With LDA, we obtain for CaPb2 (space group P63/mmc) (-1% biaxial strain in the (0001) plane) a density of states within about 0.2 eV of the Fermi energy of 0.464 states/eV per atom, a total energy per atom referenced to zero strain of 2.444 meV per atom and a direction-averaged in-plane stress σip (positive for tension) of -1.327 GPa.
Calculations on trigonal AgLiClBr (space group P3m1) with PBE+D3(BJ) (remark: without LO-TO splitting) yield a highest-frequency Γ mode without LO–TO splitting of 305 1/cm.
With LDA, we obtain for monoclinic GeSiN2O (space group Cm) ((001)-plane biaxial strain: +3%) a length of lattice vector a of 5.767 angstrom, a b lattice parameter of 9.312 angstrom, a c lattice constant of 4.912 angstrom, a mass density of 3.645 g/cm^3, a nearest-neighbor distance averaged over all atoms of 1.717 angstrom and a distance from silicon to the closest atom in its first coordination shell of 1.650 angstrom.
Calculations on chalcopyrite AgGaSe2 with r²SCAN yield a lowest optical phonon frequency at Γ (imaginary shown as negative) of 24.81 1/cm.